First-principles data

crystal & symmetry & system & method & EA [eV] \\
\hline
In3GaAsSb3 & R3m & (11-20) surface, 8.9 Å film & r2SCAN+D3(BJ) & 3.85 \\